crystal & case & theory & remark & result \\
\hline
α-cristobalite SiO$_{2}$ (101) with silanol number α$_{OH}$ = 4.9 nm⁻² (single silanols) & Hf atom (in C7H13HfN2; bonded to 2 N and 5 C, and to O of the surface) of the adsorbed product of the step O-Hf(C5H5)(NMe2)2* + NH3 → O-Hf(C5H5)(NH2)(NMe2)* + HNMe2 (earlier: HfCp(NMe2)3 binds at O-H and loses NMe2 as HNMe2), coverage 0.61 per nm² & r2SCAN+rVV10 & the product may have lower forms & smallest bond length d(Hf–N) 2.03 Å; Hf-N bond length (max) 2.06 Å; smallest bond length d(Hf–C) 2.47 Å; Hf-C bond length (max) 2.55 Å; hafnium–oxygen bond distance to the surface 1.95 Å; height relative to the topmost heavy atom of the surface before adsorption 1.5 Å \\
hydroxylated monoclinic HfO2(-111), with 2.3 terminal OH and 2.3 bridging OH per nm² & Hf atom (in C9H17HfN2O3; bonded to 2 N and 5 C, and to 2 O of the surface) of the adsorbed product of the step O-Hf(C5H5)(NMe2)2* + O3 → O-Hf(C5H5)(NMe2)(NMeCH2-OOOH)* (earlier: HfCp(NMe2)3 binds at O-H and loses NMe2 as HNMe2), coverage 0.76 per nm² & r2SCAN+rVV10 & the product may have lower forms & smallest bond length d(Hf–N) 2.20 Å; Hf-N bond length (max) 2.28 Å; smallest bond length d(Hf–C) 2.56 Å; Hf-C bond length (max) 2.60 Å; d$_{min}$(Hf_ads–O_surf) 1.95 Å; d$_{max}$(Hf–O) to the surface 2.19 Å \\
β-Si$_{3}$N$_{4}$(0001) slab terminated by 6.0 NH$_{2}$ and 6.0 NH per square nanometer of surface & Hf atom (in ClH4HfN2; bonded to 2 N and Cl, and to 4 N of the surface) of the adsorbed product of the step N-HfCl2(NH2)* + NH3 → N-HfCl(NH2)2* + HCl (earlier: HfCl4 binds at N-H and loses Cl as HCl, then NH3 replaces the grafted group's Cl with NH2, releasing HCl), coverage 0.67 per nm² & r2SCAN+rVV10 & the product may have lower forms & smallest bond length d(Hf–N) 2.08 Å; Hf-N bond length (max) 2.13 Å; bonded Hf–Cl distance 2.56 Å; d$_{min}$(Hf_ads–N_surf) 2.15 Å; d$_{max}$(Hf–N) to the surface 2.61 Å; height relative to the topmost heavy atom of the surface before adsorption 0.7 Å \\